Computed values

r2SCAN on HSE06 geometries predicts that the (Y$_{\mathrm{La}}$ + O$_{\mathrm{i}}$) complex in hexagonal lanthanum oxide [P-3m1, #164] (charge -1, spin 1/2, about Cs symmetry, nucleus: La with 7 O at 2.38 to 2.84 Å, 3.55 Å from the atom with the most spin, mean of 2 alike) (remark: this charge is never the stable one; the isotropic part lacks core polarization) has an isotropic HFCC for lanthanum-139 of -12.6 MHz and a lanthanum-139 axial hyperfine parameter b (with A∥ = a + 2b) of 1.30 MHz.